First-principles data

## F-43m GaN(110) on F-43m InAs(110)
r2SCAN+rVV10 results
work per unit area to separate the interface into two free surfaces: 1.21 J/m^2
shortest interatomic distance across the interface: 2.25 Å
potential step due to the interface dipole: 0.19 eV

## P4/mmm MnIr(110) on Pna21 CdP2(100)
r2SCAN+rVV10 results
remark: this method failed a lab check: work of separation
work per unit area to separate the interface into two free surfaces: 2.57 J/m^2

## C15 NdMg2(110) on a tetragonal ZrH2(101) substrate
r2SCAN+rVV10 results
work per unit area to separate the interface into two free surfaces: 1.74 J/m^2
shortest interatomic distance across the interface: 2.04 Å
work function difference (NdMg2 minus ZrH2): -0.56 eV

## P63/mmc WS2(0001) on P42/nmc HfO2(101)
r2SCAN+rVV10 results
work per unit area to separate the interface into two free surfaces: 0.36 J/m^2
shortest interatomic distance across the interface: 2.97 Å
potential step due to the interface dipole: -0.08 eV

## Pm-3m ScAl3(110) on I-42d CdSnP2(110)
r2SCAN+rVV10 results
remark: this method failed a lab check: work of separation
work per unit area to separate the interface into two free surfaces: 1.78 J/m^2

## Pnna GeAsSe(001) on P-421m AgYTe2(001)
r2SCAN+rVV10 results
work per unit area to separate the interface into two free surfaces: 0.30 J/m^2
shortest interatomic distance across the interface: 3.23 Å
potential step due to the interface dipole: -0.16 eV

## rhombohedral InSe(0001) on a tetragonal CuInSe2(101) substrate
r2SCAN+rVV10 results
work per unit area to separate the interface into two free surfaces: 0.19 J/m^2
shortest interatomic distance across the interface: 3.43 Å
potential step due to the interface dipole: 0.00 eV

## F-43m LiAlSi(110) on P21/c Ca3WO6(10-1)
r2SCAN+rVV10 results
work per unit area to separate the interface into two free surfaces: 1.65 J/m^2
shortest interatomic distance across the interface: 1.83 Å
potential step due to the interface dipole: 0.79 eV